Simulation summary

monoclinic Sn2Si7Ge in #8 by r²SCAN => volume 23.0 Å³/atom